DFT results

[r2SCAN] Al6N3As2Sb [Cm]: density of states within about 0.4 eV of the Fermi level = 0.115 states/eV per atom